At the ωB97X-D3(BJ) level, the gas-phase abstraction Cu(acac)2 + OH → Cu(CH3C(O)CHC(CH2)O)(acac) + H2O (acac: acetylacetonate) shows a C-H distance (reacting bond in the first reactant) of 1.10 Å, a C-H Mayer bond order (reacting bond in the first reactant) of 0.95, a Hirshfeld charge on the Cu in the first reactant of 0.65 e and a Hirshfeld charge on the C at the reaction site in the first reactant of -0.11 e.
At the a collision-limit estimate on CCSD(T)//PBE0-D3(BJ) level, the gas-phase reaction Zr(MeCp)Et3 → Zr(MeCp)Et2 + Et (remark: not checked against measurements) shows a log10 of an upper bound on the high-pressure rate constant in s⁻¹ (200 °C) of -9.5, a log10 of an upper bound on the high-pressure rate constant in s⁻¹ (300 °C) of -4.4 and a log10 of an upper bound on the high-pressure rate constant in s⁻¹ (400 °C) of -0.8.